DFT results

Q: What does HSE12s give for a neutral Pd vacancy (next to 2 Ge and 10 Pd) in Pd8Ge in I4/mmm (27-atom cell)?
A: The near-Fermi-level density of states (DOS, window half-width ≈ 0.4 eV) is 0.708 states/eV per atom.

Q: What does LAK give for CuIMgP in Pmm2, No. 25?
A: The near-Fermi-level density of states (DOS, window half-width ≈ 0.4 eV) is 0.461 states/eV per atom.